formula  space group  case  theory  remark  result
ordered Ba0.5Sr0.5TiO3  #6  -  PBEsol  -  a-axis length 3.923 Å; lattice constant b 7.843 Å; unit cell dimension c 3.969 Å
ordered Si2.5Ge1.5C  #5  -  PBE  -  a-axis length 11.39 Å; lattice constant b 5.157 Å; unit cell dimension c 8.055 Å
SSeSn  #156  N at the S position (N(S)) (site 2 of 3), sublattice concentration 1/12  PBE+D3(BJ)  -  a-axis length 3.745 Å; unit cell dimension c 17.66 Å; average nearest-neighbor distance at the 3-coordinate dopant site 2.240 Å; relative change in mean atomic volume -1.699 %
AsGaPd5  #123  Cd at the Ga position (Cd(Ga)), sublattice concentration 1/4  PBEsol  -  a-axis length 3.947 Å; unit cell dimension c 6.867 Å; average nearest-neighbor distance at the 12-coordinate dopant site 2.813 Å; relative change in mean atomic volume 1.147 %
ordered CdS0.5Te0.25Se0.25  #25  Cl at the Se position (Cl(Se)), sublattice concentration 1/4  r2SCAN  -  a-axis length 4.344 Å; lattice constant b 8.659 Å; unit cell dimension c 6.141 Å; average nearest-neighbor distance at the 4-coordinate dopant site 2.802 Å; relative change in mean atomic volume 1.158 %
ordered Mg0.2Zn0.8S0.6Se0.4  #160  Cl at the S position (Cl(S)) (next to 1 Mg and 3 Zn), 11.1% Cl substitution  PBE  -  a-axis length 4.018 Å; unit cell dimension c 48.83 Å; average nearest-neighbor distance at the 4-coordinate dopant site 2.673 Å; relative change in mean atomic volume 2.925 %
O4TaV  #65  Cl at the O position (Cl(O)) (next to 1 Ta and 2 V), 12.5% Cl substitution  PBEsol  doubtful: the cells may differ in a second way, such as a distortion that only some of them made, so their differences needn't come from the stated change  a-axis length 7.135 Å; lattice constant b 6.515 Å; unit cell dimension c 2.994 Å; average nearest-neighbor distance at the 3-coordinate dopant site 2.443 Å; relative change in mean atomic volume 6.739 %
ordered W0.25Mo0.75  #65  -  PBE  -  a-axis length 3.168 Å; lattice constant b 4.474 Å; unit cell dimension c 8.974 Å; mass density 12.31 g/cc; mean nearest-neighbour distance 2.741 Å; smallest interatomic separation 2.741 Å
Ag2AlCu2  #107  -  PBEsol  -  a-axis length 2.981 Å; unit cell dimension c 15.90 Å; mass density 8.692 g/cc; mean nearest-neighbour distance 2.568 Å; smallest interatomic separation 2.475 Å
ordered WS0.25Se1.75  #6  -  r2SCAN+D3(BJ)  -  a-axis length 5.680 Å; lattice constant b 3.280 Å; unit cell dimension c 13.02 Å
ordered Mg0.5Cd0.5ScV  #65  -  PBEsol  -  a-axis length 3.791 Å; lattice constant b 13.98 Å; unit cell dimension c 4.208 Å; mass density 4.891 g/cc; mean nearest-neighbour distance 2.741 Å; smallest interatomic separation 2.546 Å
GaAlPSb  P2221  -  PBEsol  -  a-axis length 5.777 Å; lattice constant b 5.811 Å; unit cell dimension c 5.784 Å; mass density 4.266 g/cc; mean nearest-neighbour distance 2.463 Å; average distance between P and its 4 nearest neighbours 2.419 Å
InPt4Sb  #12  -  PBEsol  -  a-axis length 8.458 Å; lattice constant b 3.951 Å; unit cell dimension c 7.715 Å; mass density 14.79 g/cc; mean nearest-neighbour distance 2.670 Å; lattice angle β of the conventional cell 117.7 °
HfN6NbTi2Zr2  #6  -  PBEsol  -  a-axis length 4.422 Å; lattice constant b 4.421 Å; unit cell dimension c 6.974 Å
Ga3AlO6  R3  -  PBE  -  a-axis length 5.001 Å; unit cell dimension c 13.51 Å
Co2NiSi6  #164  As at the Si position (As(Si)) (next to 4 Co), sublattice concentration 1/24  PBE  -  a-axis length 3.820 Å; unit cell dimension c 9.306 Å; average nearest-neighbor distance at the 4-coordinate dopant site 2.352 Å; relative change in mean atomic volume 0.995 %